Simulation summary

GGA-PBEsol predicts that a Hf-for-Bi substitution in Li2NbBiO6 in R3 (1 in 4) has a substitution energy E_sub of -6.7 eV.
DFT-LDA gives an In-for-Cd substitution in ordered Mg0.5Cd0.5S in R-3m (1 in 7) (remark: doubtful: it includes the strain energy of another functional's geometry) a substitution energy E_sub of 0.4 eV.
GGA-PBEsol gives a Ge-for-As substitution in GaAlAsSb in R3m (under +0.8% of biaxial strain in the (0001) plane (on the ordered crystal's own axes), 1 in 7) (remark: doubtful: it includes the strain energy of another functional's geometry) a substitution energy E_sub of 1.0 eV.
PBE+D3(BJ) predicts that an As-for-C substitution in Ti2CO2 in I-4m2 (1 in 5) has a substitution energy E_sub of -1.2 eV.
r²SCAN predicts that a Nb-for-Mo substitution in MoAl5 in R-3c (1 in 8) has a substitution energy E_sub of -0.2 eV.
GGA-PBE predicts that Nb substituting for Sn in TiSn3S8 in R-3m (1 in 12) (remark: doubtful) has a substitution energy E_sub of -2.0 eV.
LAK predicts that a S-for-P substitution (site 2 of 2) in Ti2P in P31m (1 in 9) (remark: doubtful: it includes the strain energy of another functional's geometry) has a substitution energy E_sub of 0.5 eV.
GGA-PBEsol gives an In-for-Li substitution in LiAuSn2 in P-3m1 (1 in 9) (remark: doubtful) a substitution energy E_sub of 0.8 eV.
SevenNet-0 (machine-learned potential) gives Ga substituting for Sn in SnSi3 in P3m1 (1 in 9) a substitution energy E_sub of -0.4 eV.
GGA-PBE predicts that a substitutional Sb impurity (site 2 of 2) in selenium in C2 (under +2% of biaxial strain in the (11-20) plane, 1 in 24) (remark: doubtful: it includes the strain energy of another functional's geometry) has a substitution energy E_sub of -0.2 eV.
GGA-PBE predicts that a Bi-for-Mo substitution in 2H-molybdenum ditelluride (under -2% of biaxial strain in the (0001) plane, 1 in 8) (remark: doubtful: it includes the strain energy of another functional's geometry) has a substitution energy E_sub of 3.5 eV.
r²SCAN gives an In-for-Ti substitution (site 1 of 2) in ordered Hf0.25Ti0.75O2 in C222 (1 in 9) (remark: doubtful: it includes the strain energy of another functional's geometry) a substitution energy E_sub of 7.1 eV.
GGA-PBEsol gives a vanadium-for-W substitution in a sheet of tungsten diselenide (1 in 12) a substitution energy E_sub of -0.2 eV.
GGA-PBEsol predicts that a Nb-for-Mo substitution in β-molybdenum disilicide (1 in 9) has a substitution energy E_sub of -0.2 eV.
MACE-MPA-0 (machine-learned potential) gives Bi substituting for Se in Cd4Te3Se in P-43m (1 in 4) a substitution energy E_sub of 1.6 eV.
r²SCAN gives a S-for-Cl substitution in HCdOCl in P63mc (1 in 8) a substitution energy E_sub of 3.0 eV.
GGA-PBEsol gives a Ge-for-As substitution in SrCuNiAs2 in I-4m2 (1 in 10) a substitution energy E_sub of 0.2 eV.
r2SCAN+D3(BJ) gives an As-for-S substitution (site 1 of 3) in ordered SnS0.75Se1.25 in Pm (1 in 6) (remark: doubtful) a substitution energy E_sub of 1.8 eV.
SevenNet-0 (machine-learned potential) gives As substituting for S (site 1 of 3) in CdBe3S3Se in P3m1 (1 in 12) a substitution energy E_sub of 1.9 eV.
r²SCAN predicts that a Pb-for-Al substitution (6-fold site) in Al3S4 in I41/amd (1 in 12) (remark: doubtful: it includes the strain energy of another functional's geometry) has a substitution energy E_sub of 1.5 eV.
SevenNet-l3i5+D3(BJ) (machine-learned potential) predicts that a Hg-for-Al substitution in Sc3InAlN5 in R3m (1 in 4) has a substitution energy E_sub of 5.6 eV.
PET-OMat-S (machine-learned potential) predicts that Zr substituting for Nb in NbAs in I41md (1 in 18) has a substitution energy E_sub of -0.8 eV.
GGA-PBE gives Ge substituting for Al in B2 NiAl in Pm-3m (1 in 16) (remark: doubtful: it includes the strain energy of another functional's geometry) a substitution energy E_sub of 1.2 eV.
PBE+D3(BJ) gives a Nb-for-Ti substitution in ordered Hf0.5Ti0.5Cl4 in P2 (1 in 4) a substitution energy E_sub of 1.9 eV.
DFT-LDA predicts that Pb substituting for Ga in GaP in P3m1 (1 in 18) (remark: doubtful: it includes the strain energy of another functional's geometry) has a substitution energy E_sub of 2.2 eV.
rev-vdW-DF2 gives a Pb-for-Ga substitution (site 1 of 3) in ordered In0.25Ga0.75Te in P3m1 (1 in 12) (remark: doubtful: it includes the strain energy of another functional's geometry) a substitution energy E_sub of 1.1 eV.
WC gives a Zn-for-Ga substitution in Ga3Al3As3SbP2 in P31m (1 in 9) (remark: doubtful: it includes the strain energy of another functional's geometry) a substitution energy E_sub of 0.7 eV.
GGA-PBE gives a Ge-for-Sb substitution (site 2 of 4) in In2Ga3AlSb6 in Pmm2 (1 in 12) (remark: doubtful: it includes the strain energy of another functional's geometry) a substitution energy E_sub of 0.6 eV.
GGA-PBEsol predicts that W substituting for Mo in LiMoC2 in R-3m (1 in 7) has a substitution energy E_sub of -0.2 eV.
r2SCAN+D3(BJ) predicts that a H-for-O substitution in CsOs2O6 in I41/amd (1 in 24) has a substitution energy E_sub of 2.4 eV.
r²SCAN gives Li substituting for Ni in B2 NiGa in Pm-3m (1 in 16) a substitution energy E_sub of 0.2 eV.
PBE+D3(BJ) gives P substituting for Te in Sb3TeSe2 in P-3m1 (1 in 8) a substitution energy E_sub of 0.9 eV.